tetragonal AgMg₂GaTe₄ (space group I-42m), vacant magnesium site (Va_Mg), Δμ at the growth limit of lowest defect ΔHf by r2SCAN+rVV10 with HSE06 band edges (remark: further charges may be stable) -> formation energy (charge +2, Fermi level at VBM) 1.95 eV, formation energy (charge -1, Fermi level at VBM) 2.16 eV, formation energy (charge -2, Fermi level at VBM) 3.10 eV
tetragonal MgBeSi₂P₄ (space group I-4), aluminum incorporated on the beryllium sublattice (Al_Be), Δμ at the growth limit of lowest defect ΔHf by r2SCAN with HSE06 band edges -> formation energy (charge +1, Fermi level at VBM) -1.41 eV, formation energy (charge 0, Fermi level at VBM) 0.52 eV